the gas-phase dissociative ionization e⁻ + W(NtBu)2(NMe2)2 → W(NtBu)(NMe2)2 + NtBu⁺ (rearranged) + 2 e⁻; ωB97M-V//ωB97X-D3(BJ) (remark: not checked against measurements); thermochemical onset at 0 K 11.30 eV
Si-Ge bond breaking by HF(aq) in SiGe modeled as a SiH(GeH3)F-GeH3 cluster, 3 further explicit waters, etchant at 1 mol/L, associative path; ωB97M-V/C-PCM//B3LYP-D4 (remark: this method missed its lab check); ΔG(separated reactants → product complex) at 25 °C -65.3 kJ mol⁻¹
CaZnSn in No. 186, r2SCAN structure; r2SCAN; Sharvin conductance per unit area through the (0001) plane 0.0541 ×10¹⁵ S/m²; Sharvin conductance per unit area through the (10-10) plane 0.0800 ×10¹⁵ S/m²; Sharvin conductance per unit area through the (11-20) plane 0.0810 ×10¹⁵ S/m²; Sharvin conductance per unit area through the (10-11) plane 0.0753 ×10¹⁵ S/m²
beta-Si3N4 in No. 176, oxygen-aluminum pair (O_i–Al_Si), in its lowest form at each charge; HSE06 (remark: not checked against measurements); minimum eigenvalue of the elastic dipole tensor P(q = -1), electron chemical potential at the VBM (positive for a defect that expands the host) 5.4 eV; intermediate principal value of the elastic dipole tensor (positive = expansive) for charge state -1, Fermi level at the VBM 12.5 eV; largest elastic dipole eigenvalue at charge -1, Fermi energy at the valence-band maximum (positive if the lattice expands) 14.7 eV
gaseous nitrous oxide (N2O), N atom (bonded to N and O), isolated molecule; PBEsol ΔSCF on r2SCAN+rVV10 geometries; N 1s BE (vs. E_vac, one-point calibration to experiment) 412.39 eV; ΔBE(N 1s) vs. gas-phase NH3 (reference N bonded to 3 H) 6.87 eV
ZnO, vanadium dopant on a zinc site, charge +3, no free-carrier scattering, 1e20 defects/cm³, averaged over directions; r2SCAN + T-matrix and Boltzmann transport (remark: this method missed its lab check on dopants that give free carriers; the defect's scattering is probably a little low); κL at 200 K 37.4 W/(m K); κL at 400 K 20.2 W/(m K); κL at 600 K 13.8 W/(m K)
NiSi in No. 62, random vacancies on the Si sublattice, 6.2 per 100 lattice sites, or 12% of the Si sites, atoms at rest, averaged over directions; PBEsol + Kubo-Greenwood (remark: not checked against measurements; many defects may have changed form on relaxing; a cell changed shape, which a film might not allow); residual electrical resistivity 87.0 μΩ cm; ratio of residual resistivity ρ0 to defect content 14 μΩ cm per % of sites
intermediate in the aqueous cleavage of the Si-N bond of Si(NH2)(OH)2-NH2 (a cluster model of silicon nitride) by HF, 3 further explicit waters, etchant at 1 mol/L, associative path; at this point: adduct; B3LYP-D4/C-PCM; length of the Si–N bond to the leaving group 1.959 Å; interatomic distance between Si and F in the new bond 1.713 Å; bond angle between the newly attached and departing groups 178 deg
gallium zinc oxide (amorphous, 2 Ga per 1 Zn), Ga atom (with a share of the trapped electrons; neighbours O at 1.89, 1.95, 2.00 and 2.02 Å; nearest metal Ga at 2.57 Å; 1.74 Å from the defect) at an O vacancy (charge 0; the missing O was bonded to 3 Ga; nearest metals Ga at 1.6 Å, Ga at 1.7 Å, Ga at 2.4 Å, Ga at 2.8 Å and Zn at 3.1 Å); LAK ΔSCF on r2SCAN geometries (remark: not checked against measurements; a learned potential made the glass; includes a lasting rearrangement of the glass); Ga 2p BE shift vs. mean Ga BE of the defect-free film -1.17 eV
isolated neutral Na–Ni atom pair, lowest electronic state found, head-on collision, by centre-of-mass energy; scalar-relativistic PBE0 (remark: not checked against measurements); turning-point distance for a collision energy of 1000 eV 0.421 Å; turning-point distance for a collision energy of 3000 eV 0.2775 Å
3C-SiC in No. 216, carbon interstitial, 3C polytype, charge 0, spin 1, about D2d symmetry, nucleus: Si with 4 C at 1.88 to 1.90 Å, 3.46 Å from the atom with the most spin, mean of 8 alike; DD-PBE0 on HSE06 geometries; Voronoi atomic spin population ρ 0.001 electrons
AlAs, iron interstitial, neutral, 2 unpaired electrons, 1e20 defects/cm³; HSE06 (partly with r2SCAN force constants) + T-matrix and Boltzmann transport (remark: the same calculation in r2SCAN missed its lab check; leaves out scattering by the defect's spin or reorientation); lattice thermal conductivity κL at 300 K for a boundary mean free path of 20 nm 7.91 W/(m K); lattice thermal conductivity κL at 300 K for a boundary mean free path of 100 nm 18.4 W/(m K); lattice thermal conductivity κL at 300 K for a boundary mean free path of 1000 nm 35.5 W/(m K)
gaseous Ta(NtBu)(OH)3⁻, doublet, anion of: (tert-butylimido)trihydroxotantalum; ωB97X-D3(BJ) (remark: the ion is at best metastable); ∠(O–Ta–O)_max 128 deg
Sc-O bond breaking by H2O2(aq), without O-O scission, in Sc2O3 modeled as a Sc(OH)2(H2O)-OSc(OH)2(H2O) cluster, 3 further explicit waters, etchant at 1 mol/L, a path on which the metal first binds the new group; LC-ωPBE-D3(BJ)/SMD//B3LYP-D4 (remark: this method missed its lab check; the change with temperature is unreliable; the metal has fewer neighbors than in many solids, so may react far more easily than its film; the metal may hold too few waters; ωB97M-V's barriers on metals are below measured ones; forms with a further bridge, which can be much lower, were left out); lg(k/s⁻¹) per bond from Eyring theory at 80 °C and c(etchant) = 1 mol/L 6.1
gaseous VCl4, name: vanadium tetrachloride; CCSD(T)//ωB97X-D3(BJ) (remark: not checked against measurements; a large triples correction); ionisation energy (vertical) 8.97 eV; adiabatic ionisation potential (AIP) 8.90 eV; EA (vertical) 3.41 eV; electron affinity (adiabatic) 3.87 eV; negative-ion vertical detachment energy 4.27 eV
Si2N2O in Cmc21, interstitial H, charge 0, spin 1/2, about Cs symmetry; DD-PBE0 on HSE06 geometries (remark: this charge is never the stable one); summed spin population Σρ(H) 0.86 electrons; summed spin population Σρ(N) 0.09 electrons; summed spin population Σρ(O) 0.06 electrons; summed spin population Σρ(Si) 0.00 electrons